crystal & symmetry & system & functional & density of states within about 0.4 eV of the Fermi level [states/eV per atom] \\
\hline
orthorhombic NiCoIrSi6 & Imm2 & neutral Co self-interstitial (Co_i), supercell size: 36 atoms & PBEsol & 0.246 \\